{"formula": "bond-breaking step SiH(CH3)3* → Si(CH3)3* + H* on oxygen-precovered ruthenium (0001), 9.8 O nm⁻²", "case": "cell cross-section 1.02 nm^2", "xc": "rev-vdW-DF2", "Si-H separation at the saddle point for the dissociating bond [angstrom]": 2.00, "magnitude of the imaginary frequency at the transition state in the rigid-slab approximation [1/cm]": 272, "q_Bader(ads) at the TS [e]": 0.25, "ZPE difference between transition state and initial state [eV]": -0.04}
{"formula": "the reaction SiH3Cl* → SiH2Cl* + H* on Si-terminated tetragonal WSi2(112) precovered with 14.5 Si per nm²", "case": "1.24 nm² cell", "xc": "rev-vdW-DF2", "remark": "the surface itself rearranges; the layer rearranges into a lower form than its reference; the search may have missed a lower arrangement of the layer", "Si-H separation at the saddle point for the dissociating bond [angstrom]": 1.66, "magnitude of the imaginary frequency at the transition state in the rigid-slab approximation [1/cm]": 51, "q_Bader(ads) at the TS [e]": -0.30, "ZPE difference between transition state and initial state [eV]": -0.04}